Calculated properties

Compound & Symmetry & Functional & Result \\
\hline
AgNiF3 & Pnma & r2SCAN+U & calculated VBM–CBM gap 2.38 eV \\
TiVN & Pnma & r2SCAN & G 147 GPa; elastic modulus (E) 366 GPa \\